When Bi₂Ti₂O₇ (bismuth pyrotitanate) in #4 (temperature: 300, mass of: Bi, mass: 139.0) is calculated with Boltzmann equation in the hybrid HSE06, with Bi's mass set to 139, the κ_C/(κ_P + κ_C) at room temperature (phonon BTE, HSE06, mass substitution on one element) is 63.93 %, the Γ_4ph/Γ_total of heat-carrying modes (300 K, BTE, HSE06, modified mass for one element) is 15.0 %, the 50% heat accumulation mean free path Λ_50 at room temperature from the Boltzmann transport equation (HSE06, mass substitution on one element) is 11.6 nm, the lattice thermal conductivity along the a axis at room temperature from the Boltzmann transport equation using HSE06, with the mass of one element altered is 1.90 W/mK, the κ_ph,b (300 K, HSE06 BTE, modified mass for one atomic species) is 1.24 W/mK and the κ_ph parallel to c at room temperature from the Peierls–Boltzmann equation at the HSE06 level, with one element assigned a different mass is 1.19 W/mK. When ZnAl2SnN4 in I-4 (temperature: 300, grain: 20, mass of: Al, mass: 69.7) is calculated with Boltzmann equation in the hybrid HSE06, with Al's mass set to 69.7, the κ_C/(κ_P + κ_C) at room temperature (phonon BTE, HSE06, mass substitution on one element) is 0.16 %, the Γ_4ph/Γ_total of heat-carrying modes (300 K, BTE, HSE06, modified mass for one element) is 2.6 %, the 50% heat accumulation mean free path Λ_50 at room temperature from the Boltzmann transport equation (HSE06, mass substitution on one element) is 281.4 nm, the lattice thermal conductivity along the a axis at room temperature from the Boltzmann transport equation using HSE06, with the mass of one element altered is 59.47 W/mK, the κ_ph,b (300 K, HSE06 BTE, modified mass for one atomic species) is 59.47 W/mK and the κ_ph parallel to c at room temperature from the Peierls–Boltzmann equation at the HSE06 level, with one element assigned a different mass is 58.84 W/mK. When half-Heusler LiAlGe (temperature: 300, mass of: Li, mass: 1.0) is calculated with Boltzmann equation in the hybrid HSE06, with Li's mass set to 1, the κ_C/(κ_P + κ_C) at room temperature (phonon BTE, HSE06, mass substitution on one element) is 0.39 %, the Γ_4ph/Γ_total of heat-carrying modes (300 K, BTE, HSE06, modified mass for one element) is 5.2 %, the 50% heat accumulation mean free path Λ_50 at room temperature from the Boltzmann transport equation (HSE06, mass substitution on one element) is 254.6 nm, the lattice thermal conductivity along the a axis at room temperature from the Boltzmann transport equation using HSE06, with the mass of one element altered is 29.72 W/mK, the κ_ph,b (300 K, HSE06 BTE, modified mass for one atomic species) is 29.72 W/mK and the κ_ph parallel to c at room temperature from the Peierls–Boltzmann equation at the HSE06 level, with one element assigned a different mass is 29.72 W/mK. When vaterite-type yttrium orthoborate in #15 (temperature: 300, mass of: Y, mass: 27.0) is calculated with Boltzmann equation in the hybrid HSE06, with Y's mass set to 27, the κ_C/(κ_P + κ_C) at room temperature (phonon BTE, HSE06, mass substitution on one element) is 8.00 %, the Γ_4ph/Γ_total of heat-carrying modes (300 K, BTE, HSE06, modified mass for one element) is 5.0 %, the 50% heat accumulation mean free path Λ_50 at room temperature from the Boltzmann transport equation (HSE06, mass substitution on one element) is 46.4 nm, the lattice thermal conductivity along the a axis at room temperature from the Boltzmann transport equation using HSE06, with the mass of one element altered is 8.64 W/mK, the κ_ph,b (300 K, HSE06 BTE, modified mass for one atomic species) is 8.03 W/mK and the κ_ph parallel to c at room temperature from the Peierls–Boltzmann equation at the HSE06 level, with one element assigned a different mass is 10.31 W/mK.